Simulation summary

compound; case; functional; remark; molecular adsorption energy (negative if bound) [eV]
TiN (100), bare; acetylacetone (enol) adsorbed, A = 1.16 nm² per cell; r²SCAN+rVV10; not checked against measurements; -2.19
amorphous MoO3 with 4.1 × 10¹⁴ OH/cm² (model of Mo native oxide); "HfCl4 adsorbed on a full inhibitor layer of butylphosphonic acid (bound by BuPO3H2 + OH* → PC4H10O3* + H2O; 3.4 per nm²), less one molecule per cell,, A = 1.46 nm² per cell"; rev-vdW-DF2//r²SCAN+rVV10; "not checked against measurements; includes a rearrangement of the surface; one patch of a glass that a learned potential made; the reference layer relaxed to a lower form"; -0.98
clean Mo(110); "MoO2Cl2 adsorbed on a full inhibitor layer of benzotriazole (bound by benzotriazole → C6H5N3*; 2.0 per nm²), A = 1.54 nm² per cell"; rev-vdW-DF2//r²SCAN+rVV10; not checked against measurements; -2.73
bare W(110); "MoCl5 adsorbed on a full inhibitor layer of butanoic acid (bound by nPrCOOH → C4H7O* + O* + ½ H2; 4.0 per nm²), 1.48 nm² cell"; r²SCAN+rVV10; not checked against measurements; -1.86
amorphous SiO2 surface bearing 4.1 OH groups per nm²; "HfCl4 adsorbed on a full inhibitor layer of methanesulfonic acid (bound by MeSO3H + OH* → CH3SO3* + H2O; 3.4 per nm²), A = 1.45 nm² per cell"; optB88-vdW//r²SCAN+rVV10; "not checked against measurements; one patch of a glass that a learned potential made; the slab has a lower form"; -1.27
clean Ru(0001); "bis(ethylcyclopentadienyl)ruthenium adsorbed on a full inhibitor layer of trimethylamine (bound by NMe3 → C3H8N* + ½ H2; 3.2 per nm²), A = 1.57 nm² per cell"; r²SCAN+rVV10; not checked against measurements; -0.83
clean Cu(111); "methoxo(methyl)bis(methylcyclopentadienyl)hafnium adsorbed on a full inhibitor layer of pyridine (bound by pyridine → C5H4N* + ½ H2; 4.7 per nm²), less one molecule per cell,, A = 1.48 nm² per cell"; rev-vdW-DF2//r²SCAN+rVV10; not checked against measurements; -0.83
amorphous HfO2 surface bearing 6.7 OH groups per nm²; "bis(ethylcyclopentadienyl)ruthenium adsorbed on a full inhibitor layer of acetic acid (bound by AcOH + OH* → C2H3O2* + H2O; 6.7 per nm²), A = 1.19 nm² per cell"; r²SCAN+rVV10; "not checked against measurements; one patch of a glass that a learned potential made"; -0.75
bare Pt(111); "MoO2Cl2 adsorbed on a full inhibitor layer of ethanol (bound by EtOH → C2H5O* + ½ H2; 4.2 per nm²), 1.67 nm² cell"; optB88-vdW//r²SCAN+rVV10; "not checked against measurements; the reference layer relaxed to a lower form"; -0.54
hydroxylated (-111) surface of monoclinic ZrO2, with 4.5 bridging OH groups per nm²; "bis(ethylcyclopentadienyl)ruthenium adsorbed on a full inhibitor layer of ethanol (bound by EtOH + OH* → C2H5O* + H2O; 4.5 per nm²), less one molecule per cell,, A = 1.33 nm² per cell"; ωB97M-V//r²SCAN+rVV10; not checked against measurements; -1.06
β-Si3N4(0001) surface terminated with 6.0 OH nm⁻² and 6.0 NH nm⁻²; butanal adsorbed, A = 1.50 nm² per cell; rev-vdW-DF2//r²SCAN+rVV10; "not checked against measurements; the slab has a lower form"; -0.69
amorphous WO3 with 4.1 OH/nm² (model of the native oxide on W); "tetrakis(dimethylamido)hafnium adsorbed on a full inhibitor layer of trimethoxy(propyl)silane (bound by Si(nPr)(OMe)3 + H* → SiC5H13O2* + CH4O; 2.0 per nm²), less one molecule per cell,, A = 1.46 nm² per cell"; rev-vdW-DF2//r²SCAN+rVV10; "not checked against measurements; one patch of a glass that a learned potential made"; -1.01
Cu2O(100) with bridging OH at an areal density of 5.6/nm², standing in for copper's native oxide; "tricarbonyl(trimethylenemethane)ruthenium adsorbed on a full inhibitor layer of aniline (bound by aniline + OH* → C6H6N* + H2O; 4.2 per nm²), A = 1.43 nm² per cell"; optB88-vdW//r²SCAN+rVV10; not checked against measurements; -0.65
amorphous Al2O3 surface bearing 7.2 OH groups per nm²; "MoOCl4 adsorbed on a full inhibitor layer of bis(dimethylamino)dimethylsilane (bound by SiMe2(NMe2)2 + H* → SiC4H12N* + C2H7N; 1.8 per nm²), A = 1.11 nm² per cell"; r²SCAN+rVV10; "not checked against measurements; one patch of a glass that a learned potential made; the slab has a lower form"; -0.74
amorphous TiO2 with 4.1 OH per nm²; "MoO2Cl2 adsorbed on a full inhibitor layer of butanethiol (bound by BuSH + OH* → C4H9S* + H2O; 2.7 per nm²), 1.46 nm² cell"; rev-vdW-DF2//r²SCAN+rVV10; "not checked against measurements; one patch of a glass that a learned potential made"; -1.12
bare Rh(111); HfCl4 adsorbed, 0.99 nm² cell; optB88-vdW//r²SCAN+rVV10; "not checked against measurements; its electronic state is in doubt; r2SCAN+rVV10's magnetism here may be an artefact"; -2.13